Relaxed structures from a DFT study of interstitial O near the interface of amorphous Al2O3 on amorphous InGa3Zn2O8

They can include metastable forms and reference structures, such as a clean host or a free molecule. Learned potentials proposed many of the starting structures, and made any amorphous part.

A periodic cell (Al52Ga30In10O159Zn20, charge +1, net moment 1 μB), relaxed in HSE06:
271
Lattice="11 0 0 0 11 0 0 0 25.3497" pbc="T T T"
Ga 8.361 3.937 0.219
O 7.854 9.355 0.2
O 0.268 9.899 0.258
In 2.521 3.897 0.383
Zn 7.512 0.291 0.662
Zn 3.581 0.69 0.655
O 5.595 7.197 0.664
Ga 5.533 5.239 0.919
Ga 3.438 7.334 0.95
Ga 9.574 9.077 0.905
O 3.679 5.466 1.098
O 8.937 5.496 1.135
O 5.787 3.185 1.182
In 10.969 6.189 1.222
O 1.51 7.713 1.153
O 8.973 2.872 1.603
O 0.344 0.994 1.71
O 2.97 2.313 1.656
Zn 10.921 2.88 1.656
O 3.279 10.126 1.718
Zn 1.44 9.689 1.855
O 8.972 10.536 2.105
O 6.267 0.352 2.165
O 0.732 4.485 2.34
O 9.873 7.794 2.32
Ga 6.045 2.095 2.594
O 5.99 5.518 2.748
O 3.933 7.826 2.713
Zn 8.307 6.412 2.776
Ga 10.285 0.374 3.088
O 7.243 8.003 3.076
Zn 8.656 3.707 3.27
Ga 5.61 7.29 3.278
Ga 2.829 2.03 3.435
Ga 3.855 9.892 3.423
In 7.275 10.008 3.427
O 0.373 9.838 3.558
O 4.655 2.545 3.843
O 7.276 2.443 3.923
Zn 4.783 4.576 3.87
O 0.959 6.736 3.887
Ga 10.724 8.084 3.942
O 2.882 0.371 4.113
Ga 1.266 4.832 4.066
O 10.029 1.808 4.246
Zn 2.821 7.14 4.248
O 8.672 5.249 4.33
O 5.415 9.775 4.372
O 1.762 2.956 4.569
O 3.113 5.207 4.653
O 8.603 10.665 4.906
O 2.944 8.923 4.977
O 5.106 7.227 5.097
Zn 1.597 10.35 5.057
Ga 8.333 1.515 5.164
Ga 5.492 2.469 5.543
O 5.893 4.273 5.59
O 10.092 8.046 5.646
Zn 10.748 2.895 5.806
O 0.551 4.704 5.818
Ga 4.592 8.851 5.923
O 6.672 1.195 6.123
In 7.793 4.947 6.26
O 8.816 2.849 6.432
Zn 4.798 5.866 6.362
In 2.47 3.862 6.49
Zn 10.752 6.321 6.578
In 9.082 9.557 6.641
O 4.071 2.438 6.745
O 0.654 10.343 6.683
O 4.526 10.429 6.966
O 7.078 9.174 7.182
Ga 6.296 10.817 7.313
O 1.007 2.478 7.434
O 9.19 5.752 7.479
O 1.272 7.081 7.547
O 6.295 6.06 7.593
Zn 1.636 0.638 7.682
O 3.64 5.094 7.734
O 4.198 8.034 7.74
Ga 0.879 8.807 7.74
O 8.892 0.246 7.971
In 8.065 2.148 8.367
Ga 4.491 1.915 8.455
O 10.136 8.979 8.501
Ga 3.876 9.759 8.649
O 6.147 1.105 8.696
O 7.096 3.937 8.689
Zn 2.872 6.723 8.657
In 6.175 7.822 8.712
O 3.188 0.726 8.884
Ga 5.431 4.825 8.859
O 2.064 9.49 8.923
Ga 0.378 2.686 9.185
Zn 8.852 5.025 9.206
O 9.642 3.118 9.483
O 5.468 9.638 9.631
Ga 9.669 10.774 9.631
O 0.256 0.84 9.712
O 4.507 3.289 9.662
O 1.581 3.872 9.937
O 7.856 7.387 9.856
Ga 9.617 7.868 9.887
O 4.984 6.261 9.973
Zn 1.94 0.029 10.336
O 10.165 6.199 10.292
Zn 6.337 0.167 10.528
O 8.283 0.792 10.514
O 2.297 6.854 10.729
Ga 3.112 3.289 10.86
O 9.877 9.401 10.997
In 0.764 5.358 11.226
O 8.006 4.147 11.259
O 2.974 9.778 11.342
O 2.467 1.69 11.553
In 9.289 2.224 11.643
Zn 7.554 6.84 11.637
Ga 4.234 6.431 11.683
O 5.372 1.002 12.024
O 3.558 4.641 12.048
Ga 2.161 8.31 11.97
O 10.712 3.627 12.105
O 8.006 4.919 12.305
O 5.85 7.172 12.399
Zn 3.779 0.064 12.527
O 10.402 0.907 12.892
Ga 1.193 1.371 12.897
Ga 9.837 9.138 12.866
O 8.362 8.009 13.003
O 0.575 8.289 13.002
O 3.375 7.452 13.08
O 0.713 5.6 13.31
Ga 6.219 1.797 13.406
O 8.085 2.14 13.534
Ga 6.607 8.374 13.63
O 2.113 10.95 13.588
O 6.046 3.63 13.653
Al 0.099 4.035 13.837
Zn 4.189 4.191 13.776
O 6.462 10.164 13.861
O 1.315 2.759 14.014
Al 7.801 4.027 14.004
Al 0.722 7.03 14.287
O 9.704 9.998 14.5
O 9.501 4.046 14.63
Ga 9.496 0.893 14.666
O 7.474 5.594 14.854
Al 3.718 7.5 14.893
O 4.216 5.721 15.049
O 5.53 1.421 15.144
O 5.8 7.638 15.174
O 3.467 9.279 15.192
O 2.074 6.804 15.343
O 10.328 7.257 15.306
Al 2.121 10.44 15.258
Al 6.444 10.901 15.429
O 3.301 3.449 15.49
Al 5.867 5.835 15.707
Al 1.491 2.525 15.811
O 0.813 4.283 15.847
Al 8.775 6.493 15.765
O 8.065 0.431 15.928
O 10.562 1.922 15.891
Al 2.523 5.121 15.867
Al 10.009 8.961 15.979
O 2.324 0.988 16.055
O 0.729 9.632 16.054
Al 4.793 2.734 16.194
O 8.325 8.213 16.152
Al 9.871 3.593 16.414
O 5.842 4.149 16.512
O 5.792 9.8 16.607
Al 6.676 8.232 16.811
Al 4.142 9.312 16.866
O 8.154 2.902 16.959
O 9.051 5.199 16.967
O 4.095 7.593 17.061
O 6.753 6.383 17.23
Al 7.374 4.445 17.392
Al 8.033 1.245 17.515
O 2.631 5.269 17.612
O 2.92 10.216 17.609
O 4.378 1.958 17.675
O 1.619 2.587 17.772
Al 1.192 9.621 17.796
Al 2.753 1.046 17.919
O 10.278 9.125 18.11
O 10.411 3.488 18.213
Al 2.901 6.936 18.163
O 1.476 7.96 18.262
O 6.62 0.628 18.359
Al 1.272 4.334 18.385
O 9.466 0.847 18.463
Al 0.018 1.822 18.537
O 6.95 8.527 18.538
O 0.977 0.228 18.579
O 0.215 5.739 18.609
Al 9.558 5.072 18.977
Al 7.346 6.827 18.994
Al 10.837 7.441 18.987
O 7.599 4.786 19.114
O 9.091 6.87 19.122
Al 5.22 1.541 19.214
Al 9.568 10.288 19.331
O 4.739 9.36 19.545
Al 6.456 10.016 19.503
O 3.464 0.937 19.663
O 3.542 6.774 19.775
O 6.052 2.892 20.14
O 1.973 4.254 20.093
O 6.04 6.433 20.127
O 0.569 1.914 20.245
O 8.091 10.189 20.225
Al 1.086 0.168 20.47
Al 6.221 4.682 20.541
O 5.762 0.443 20.632
Al 4.963 7.842 20.562
O 2.178 9.745 20.58
O 9.884 4.699 20.691
O 0.276 7.489 20.699
Al 3.856 10.464 20.658
Al 3.036 5.493 20.849
O 10.55 10.327 20.759
Al 1.398 3.032 21.258
O 4.457 4.58 21.395
O 6.345 8.742 21.381
Al 6.667 1.788 21.482
Al 1.811 8.16 21.528
Al 0.146 5.819 21.557
O 3.693 8.229 21.842
O 1.904 6.267 21.945
Al 7.728 9.627 21.865
O 8.34 2.356 21.957
O 7.27 4.87 22.031
Al 8.949 4.206 22.138
O 1.091 0.419 22.262
O 2.772 2.441 22.254
O 0.521 3.998 22.402
O 3.986 10.928 22.47
Al 10.718 10.191 22.576
Al 4.224 3.363 22.654
O 9.186 9.067 22.699
O 7.198 0.134 22.821
O 5.707 2.426 22.841
O 9.875 6.024 22.784
Al 2.563 0.818 23.034
O 0.901 8.842 23.026
Al 6.648 5.771 23.425
O 5.092 6.426 23.367
Al 4.282 7.93 23.449
Al 8.545 1.406 23.461
Al 9.33 7.481 23.527
Al 5.46 10.832 23.483
O 10.028 0.491 23.858
O 9.316 3.742 23.931
O 7.649 7.129 23.981
O 5.492 9.149 24.05
Al 0.079 3.976 24.065
O 4.116 3.48 24.409
O 2.963 8.043 24.609
O 2.146 0.555 24.684
Al 5.764 2.58 24.76
O 6.694 4.603 24.816
Al 1.122 8.399 24.763
O 5.176 0.849 24.893
O 7.579 1.915 24.861
O 0.962 5.158 25.006
O 10.333 7.712 24.974
Al 6.646 8.196 25.014
O 0.565 2.605 25.062
Al 0.438 0.759 25.205

A periodic cell (Al52Ga30In10O159Zn20, charge +1, net moment 1 μB), relaxed in HSE06:
271
Lattice="11 0 0 0 11 0 0 0 25.3497" pbc="T T T"
Ga 8.367 3.896 0.203
O 7.861 9.352 0.227
O 0.282 9.897 0.278
In 2.538 3.89 0.388
Zn 7.506 0.289 0.656
Zn 3.597 0.671 0.656
O 5.623 7.191 0.734
Ga 5.547 5.232 0.931
Ga 9.587 9.079 0.912
Ga 3.44 7.325 0.982
O 3.691 5.456 1.124
O 8.955 5.454 1.125
O 5.797 3.171 1.191
In 10.973 6.18 1.193
O 1.514 7.707 1.176
O 8.988 2.821 1.587
Zn 10.939 2.881 1.639
O 0.359 0.994 1.742
O 2.974 2.297 1.662
O 3.291 10.121 1.75
Zn 1.45 9.685 1.879
O 8.995 10.526 2.137
O 6.289 0.337 2.177
O 0.736 4.49 2.33
O 9.883 7.781 2.313
Ga 6.044 2.076 2.6
Zn 8.314 6.392 2.727
O 5.994 5.487 2.774
O 3.937 7.807 2.759
Ga 10.299 0.376 3.122
O 7.268 7.972 3.104
Zn 8.675 3.632 3.25
Ga 5.627 7.267 3.287
Ga 2.815 1.999 3.439
In 7.303 9.983 3.431
Ga 3.868 9.877 3.455
O 0.388 9.834 3.595
O 4.648 2.519 3.844
Zn 4.76 4.548 3.867
O 0.967 6.74 3.925
Ga 10.719 8.08 3.936
O 7.266 2.416 3.956
O 2.88 0.35 4.149
Ga 1.261 4.833 4.054
O 9.989 1.805 4.305
O 8.718 5.205 4.265
Zn 2.822 7.139 4.301
O 5.444 9.757 4.374
O 1.75 2.953 4.556
O 3.111 5.202 4.671
O 8.61 10.636 4.944
O 3.001 8.907 5.037
O 5.207 7.207 5.144
Zn 1.622 10.303 5.116
Ga 8.292 1.472 5.218
Ga 5.493 2.415 5.535
O 5.9 4.236 5.592
O 10.05 8.014 5.625
Zn 10.722 2.896 5.813
O 0.517 4.698 5.798
Ga 4.683 8.847 5.947
In 7.815 4.925 6.121
O 6.65 1.13 6.154
Zn 4.846 5.845 6.383
O 8.731 2.85 6.515
In 2.438 3.871 6.479
Zn 10.754 6.338 6.539
O 4.051 2.463 6.718
In 9.09 9.517 6.674
O 0.626 10.309 6.72
O 4.593 10.426 6.995
O 7.098 9.092 7.234
O 0.949 2.516 7.442
O 9.148 5.725 7.399
O 1.263 7.087 7.525
Ga 6.359 10.771 7.455
Zn 1.503 0.662 7.735
O 3.566 5.16 7.705
O 6.305 5.794 7.742
O 4.297 8.008 7.763
Ga 0.851 8.796 7.816
O 8.814 0.206 8.02
Ga 4.429 1.869 8.402
In 8.114 2.145 8.46
O 10.11 8.969 8.55
Ga 3.912 9.739 8.646
O 6.149 1.216 8.706
Zn 2.825 6.814 8.713
O 3.149 0.674 8.838
In 6.226 7.734 8.788
Ga 5.118 4.871 8.909
O 2.111 9.395 8.97
Ga 0.349 2.766 9.217
Zn 9.092 5.271 9.216
O 6.913 3.876 9.41
O 9.609 3.307 9.473
O 0.263 0.875 9.623
O 4.344 3.281 9.573
O 5.579 9.715 9.562
Ga 9.64 10.867 9.713
O 1.578 3.957 9.871
O 7.895 7.157 9.918
O 4.835 6.344 9.965
Ga 9.554 7.948 10.004
Zn 1.953 0.021 10.337
O 10.335 6.341 10.276
O 8.304 0.999 10.482
Zn 6.334 0.272 10.579
O 6.809 3.391 10.639
O 2.285 6.901 10.762
Ga 3.032 3.302 10.86
O 9.795 9.495 11.041
In 0.832 5.403 11.283
O 3.018 9.808 11.359
O 2.406 1.701 11.503
In 9.13 2.606 11.695
Ga 4.279 6.43 11.743
Zn 7.722 6.344 11.788
O 3.517 4.649 12.036
Ga 2.196 8.342 11.995
O 5.327 1.048 12.054
O 10.96 3.558 12.061
O 8.302 4.568 12.192
O 5.97 7.003 12.353
Zn 3.707 0.147 12.566
O 10.283 1.059 12.832
Ga 1.066 1.489 12.826
O 8.428 7.898 12.938
Ga 9.824 9.113 12.902
O 0.599 8.315 13.016
O 3.453 7.494 13.077
O 0.686 5.636 13.349
Ga 6.185 1.901 13.407
O 1.987 0.027 13.529
Ga 6.667 8.28 13.536
O 8.031 2.133 13.574
O 6.019 3.713 13.667
Al 0.135 4.047 13.849
Al 7.85 4.13 13.845
Zn 4.148 4.186 13.777
O 6.518 10.073 13.782
O 1.358 2.778 14.038
Al 0.718 7.065 14.322
O 9.718 10.034 14.48
Ga 9.451 0.954 14.598
O 9.533 4.012 14.616
O 7.512 5.638 14.804
Al 3.747 7.519 14.905
O 4.215 5.723 15.047
O 5.515 1.396 15.107
O 5.788 7.631 15.112
O 3.416 9.327 15.132
Al 2.05 10.481 15.181
O 2.095 6.822 15.334
O 10.332 7.296 15.341
Al 6.467 10.873 15.322
O 3.319 3.449 15.504
Al 5.895 5.81 15.642
Al 1.503 2.521 15.822
Al 8.773 6.52 15.77
O 8.059 0.421 15.895
O 10.567 1.912 15.888
O 0.845 4.293 15.88
Al 2.545 5.134 15.873
Al 9.99 9.007 15.986
O 2.336 0.973 16.055
O 8.304 8.246 16.12
O 0.722 9.658 16.051
Al 4.817 2.724 16.176
Al 9.865 3.577 16.396
O 5.864 4.143 16.485
O 5.78 9.823 16.535
Al 6.639 8.239 16.753
Al 4.119 9.378 16.776
O 9.05 5.196 16.944
O 8.166 2.89 16.974
O 4.092 7.656 17.011
O 6.755 6.393 17.181
Al 7.383 4.434 17.372
Al 8.045 1.228 17.48
O 2.652 5.302 17.616
O 4.397 1.963 17.667
O 2.953 10.22 17.659
O 1.633 2.583 17.773
Al 1.211 9.638 17.784
Al 2.769 1.05 17.921
Al 2.927 6.976 18.148
O 10.274 9.135 18.099
O 10.419 3.49 18.203
O 1.482 7.974 18.249
O 6.626 0.631 18.339
Al 1.276 4.346 18.352
O 9.456 0.833 18.471
Al 0.017 1.82 18.532
O 6.923 8.547 18.482
O 0.983 0.229 18.584
O 0.216 5.748 18.601
Al 7.34 6.848 18.943
Al 9.557 5.081 18.954
Al 10.841 7.452 18.965
O 7.597 4.802 19.09
O 9.087 6.885 19.082
Al 5.229 1.569 19.214
Al 9.555 10.272 19.337
Al 6.468 10.076 19.403
O 4.803 9.374 19.633
O 3.49 0.956 19.67
O 3.555 6.805 19.768
O 6.053 2.925 20.133
O 1.982 4.256 20.07
O 6.054 6.455 20.103
O 0.57 1.913 20.245
O 8.064 10.102 20.219
Al 1.078 0.167 20.474
Al 6.236 4.712 20.527
O 5.807 0.475 20.626
Al 4.995 7.851 20.619
O 2.193 9.757 20.592
O 9.873 4.717 20.675
O 0.271 7.511 20.684
Al 3.867 10.486 20.667
Al 3.036 5.507 20.82
O 10.535 10.337 20.767
Al 1.406 3.041 21.24
O 4.46 4.612 21.398
Al 6.667 1.829 21.474
Al 0.136 5.835 21.53
Al 1.818 8.159 21.527
O 6.335 8.63 21.581
O 1.89 6.262 21.919
O 3.683 8.201 21.875
Al 7.709 9.586 21.879
O 8.343 2.353 21.963
O 7.275 4.883 22.033
Al 8.962 4.219 22.137
O 1.094 0.415 22.27
O 2.776 2.451 22.253
O 0.509 3.99 22.384
O 4.004 10.935 22.476
Al 10.719 10.183 22.581
Al 4.225 3.386 22.651
O 9.191 9.061 22.709
O 7.207 0.106 22.846
O 5.713 2.45 22.84
O 9.878 6.031 22.774
Al 2.57 0.823 23.033
O 0.91 8.839 23.034
Al 8.538 1.371 23.45
Al 6.658 5.772 23.439
O 5.094 6.412 23.456
Al 9.332 7.478 23.533
Al 4.293 7.926 23.474
Al 5.473 10.809 23.498
O 10.032 0.477 23.871
O 9.33 3.756 23.929
O 7.664 7.115 24.027
Al 0.094 3.964 24.052
O 5.466 9.152 24.134
O 4.118 3.479 24.412
O 2.969 8.032 24.638
O 2.157 0.55 24.688
Al 5.77 2.587 24.755
O 6.699 4.585 24.824
Al 1.137 8.399 24.771
O 5.192 0.852 24.897
O 7.59 1.917 24.855
O 0.983 5.142 24.996
O 10.347 7.71 24.978
Al 6.648 8.186 25.046
O 0.568 2.592 25.062
Al 0.447 0.75 25.212

A periodic cell (Al52Ga30In10O159Zn20), relaxed in HSE06:
271
Lattice="11 0 0 0 11 0 0 0 25.3497" pbc="T T T"
Ga 8.363 3.913 0.215
O 7.855 9.344 0.211
O 0.273 9.872 0.253
In 2.523 3.881 0.391
Zn 7.521 0.286 0.684
Zn 3.582 0.683 0.67
O 5.601 7.179 0.695
Ga 5.54 5.229 0.935
Ga 9.572 9.054 0.912
Ga 3.43 7.31 0.973
O 3.682 5.444 1.117
O 5.784 3.172 1.193
O 8.925 5.461 1.164
In 10.957 6.163 1.239
O 1.5 7.686 1.165
O 8.985 2.833 1.586
Zn 10.934 2.857 1.645
O 0.353 0.97 1.685
O 2.966 2.306 1.683
O 3.282 10.122 1.741
Zn 1.447 9.656 1.856
O 8.973 10.506 2.126
O 6.286 0.346 2.193
O 9.862 7.771 2.324
O 0.719 4.463 2.358
Ga 6.047 2.09 2.613
O 3.918 7.809 2.735
O 5.989 5.514 2.766
Zn 8.29 6.389 2.801
Ga 10.31 0.346 3.066
O 7.237 7.988 3.108
Zn 8.692 3.675 3.251
Ga 5.597 7.287 3.303
Ga 2.828 2.025 3.467
Ga 3.837 9.889 3.455
In 7.278 9.992 3.47
O 0.379 9.813 3.559
O 7.29 2.441 3.932
O 4.66 2.54 3.866
Zn 4.763 4.579 3.871
O 0.956 6.726 3.886
Ga 10.709 8.066 3.951
O 2.852 0.363 4.135
Ga 1.255 4.828 4.085
O 10.042 1.774 4.209
O 8.703 5.206 4.328
Zn 2.813 7.13 4.294
O 5.404 9.767 4.393
O 1.744 2.941 4.597
O 3.099 5.19 4.657
O 2.928 8.926 4.992
O 8.591 10.638 4.969
O 5.081 7.231 5.123
Zn 1.569 10.344 5.099
Ga 8.356 1.491 5.15
Ga 5.513 2.503 5.567
O 5.921 4.312 5.563
O 10.034 8.004 5.626
Zn 10.815 2.84 5.783
O 0.546 4.701 5.839
Ga 4.562 8.857 5.963
O 6.692 1.219 6.145
In 7.838 4.87 6.252
O 8.905 2.772 6.425
Zn 4.856 5.867 6.397
In 2.459 3.881 6.534
Zn 10.751 6.335 6.598
In 9.117 9.536 6.715
O 0.576 10.313 6.693
O 4.094 2.493 6.759
O 4.506 10.477 6.957
O 7.085 9.211 7.247
Ga 6.269 10.835 7.312
O 1.008 2.467 7.467
O 9.183 5.713 7.486
O 1.335 7.087 7.483
O 3.623 5.148 7.735
O 6.253 6.086 7.729
Zn 1.554 0.593 7.783
O 4.192 8.108 7.766
Ga 0.863 8.778 7.782
O 9.002 0.177 8.132
O 6.907 3.681 8.165
In 8.17 2.054 8.372
Ga 4.534 1.976 8.467
O 10.127 8.778 8.465
O 6.16 1.101 8.717
Zn 2.868 6.782 8.719
Ga 3.866 9.839 8.662
In 6.167 7.886 8.805
O 3.22 0.796 8.918
O 2.027 9.635 8.877
Ga 5.272 4.974 8.954
Ga 0.368 2.772 9.212
Zn 8.878 5.168 9.27
O 9.613 3.223 9.472
O 7.061 4.306 9.499
O 4.491 3.364 9.667
O 5.43 9.692 9.681
O 0.281 0.938 9.773
O 1.597 3.994 9.852
Ga 9.661 10.958 9.873
O 4.708 6.431 9.99
O 7.763 7.428 10.034
Ga 9.496 7.946 9.953
Zn 1.979 0.134 10.387
O 10.034 6.27 10.44
Zn 6.291 0.233 10.567
O 8.242 1.017 10.562
O 2.01 7.007 10.639
Ga 3.075 3.385 10.838
O 9.854 9.489 11.029
In 0.741 5.45 11.2
O 2.958 9.834 11.365
O 2.462 1.806 11.573
In 9.119 2.609 11.666
Zn 7.851 6.338 11.751
Ga 4.427 6.414 11.809
Ga 2.173 8.323 11.937
O 10.949 3.572 11.986
O 5.337 1.024 12.076
O 3.54 4.709 12.054
O 8.213 4.475 12.171
O 6.079 6.91 12.436
Zn 3.705 0.15 12.565
O 10.307 1.117 12.847
Ga 1.093 1.562 12.847
Ga 9.865 9.104 12.89
O 3.478 7.497 13.009
O 8.502 7.861 12.989
O 0.63 8.34 13.055
O 0.618 5.654 13.314
Ga 6.193 1.868 13.424
O 1.992 0.094 13.546
O 8.034 2.12 13.621
Ga 6.745 8.248 13.564
O 5.996 3.677 13.689
Al 0.048 4.062 13.708
Al 7.824 4.098 13.85
Zn 4.126 4.159 13.778
O 6.563 10.041 13.798
O 1.288 2.875 14.085
Al 0.708 7.059 14.317
O 9.725 10.042 14.464
Ga 9.453 0.959 14.597
O 9.545 4.03 14.617
O 7.513 5.613 14.811
Al 3.75 7.51 14.856
O 4.224 5.718 15.033
O 5.525 1.367 15.127
O 5.789 7.622 15.112
O 3.397 9.315 15.108
Al 2.037 10.489 15.176
O 2.106 6.791 15.292
Al 6.491 10.851 15.331
O 10.342 7.291 15.367
O 3.319 3.44 15.506
Al 5.896 5.8 15.64
Al 8.777 6.508 15.766
O 8.079 0.392 15.916
O 10.562 1.914 15.9
Al 1.469 2.526 15.858
Al 2.577 5.13 15.898
Al 9.979 9.009 15.974
O 2.321 0.981 16.056
O 0.884 4.289 16.13
O 8.292 8.235 16.105
O 0.712 9.664 16.051
Al 4.819 2.708 16.176
Al 9.871 3.575 16.409
O 5.857 4.134 16.489
O 5.773 9.812 16.533
Al 4.109 9.373 16.749
Al 6.625 8.225 16.753
O 9.043 5.186 16.946
O 8.158 2.878 16.962
O 4.098 7.66 17.01
O 6.75 6.383 17.182
Al 7.379 4.423 17.37
Al 8.05 1.22 17.486
O 2.712 5.317 17.636
O 2.947 10.215 17.641
O 4.393 1.954 17.67
O 1.626 2.539 17.817
Al 1.203 9.631 17.782
Al 2.766 1.04 17.928
O 10.266 9.121 18.097
O 10.388 3.467 18.225
Al 1.253 4.354 18.236
Al 2.945 6.99 18.16
O 1.483 7.968 18.24
O 6.625 0.619 18.336
O 9.452 0.823 18.487
O 6.922 8.538 18.479
O 0.97 0.205 18.604
Al 0.014 1.813 18.564
O 0.199 5.745 18.57
Al 7.335 6.837 18.943
Al 9.555 5.066 18.957
Al 10.837 7.439 18.953
O 7.59 4.79 19.089
O 9.079 6.873 19.089
Al 5.228 1.553 19.214
Al 9.554 10.257 19.341
Al 6.466 10.065 19.401
O 4.805 9.362 19.64
O 3.495 0.933 19.67
O 3.55 6.818 19.785
O 1.946 4.264 20.035
O 6.053 2.912 20.13
O 6.045 6.443 20.098
O 8.06 10.086 20.221
O 0.554 1.888 20.276
Al 1.068 0.144 20.487
Al 6.227 4.7 20.521
O 5.815 0.466 20.626
Al 4.992 7.839 20.631
O 2.187 9.738 20.589
O 9.868 4.704 20.677
O 0.277 7.49 20.67
Al 3.86 10.464 20.673
Al 3.019 5.488 20.792
O 10.526 10.312 20.776
Al 1.395 3.055 21.218
O 4.444 4.591 21.374
Al 6.662 1.823 21.477
Al 0.138 5.82 21.526
Al 1.818 8.14 21.524
O 6.338 8.608 21.584
O 1.896 6.249 21.915
O 3.679 8.216 21.881
Al 7.702 9.576 21.882
O 8.336 2.346 21.974
O 7.266 4.873 22.028
Al 8.954 4.219 22.142
O 2.761 2.446 22.236
O 1.095 0.374 22.283
O 0.511 3.994 22.385
O 4.003 10.937 22.473
Al 4.211 3.379 22.644
Al 10.712 10.157 22.588
O 9.18 9.047 22.714
O 7.197 0.094 22.848
O 5.703 2.447 22.838
O 9.87 6.027 22.761
Al 2.566 0.823 23.029
O 0.892 8.801 23.028
Al 6.644 5.761 23.434
O 5.079 6.396 23.415
Al 8.523 1.353 23.455
Al 9.321 7.464 23.536
Al 4.284 7.913 23.476
Al 5.462 10.806 23.508
O 10.023 0.467 23.863
O 9.322 3.771 23.936
O 7.651 7.101 24.021
Al 0.088 3.967 24.055
O 5.456 9.144 24.128
O 4.101 3.469 24.405
O 2.955 8.012 24.63
O 2.16 0.552 24.684
Al 5.762 2.583 24.758
O 6.688 4.576 24.819
Al 1.117 8.364 24.767
O 5.175 0.853 24.899
O 7.58 1.902 24.858
O 0.57 2.589 25.046
O 0.962 5.142 25.017
O 10.327 7.682 24.984
Al 6.642 8.181 25.04
Al 0.444 0.738 25.189
